Computed values

The reaction Ge-H* + InMe3 → Ge-Me* + InHMe2 (ligand's swap with surface hydrogen) on Ge(100)-(2×1), with one H on each dimer atom (1.28 nm² cell) was studied in r2SCAN+rVV10 (remark: not checked against measurements), where its E_ads before reaction (negative = bound) equals -0.56 eV, its E_rxn (separated products vs. separated reactants) equals -0.09 eV, its E_rxn with the gaseous product still adsorbed, relative to the separated reactants equals -0.57 eV and its energy required to desorb the gaseous product equals 0.49 eV.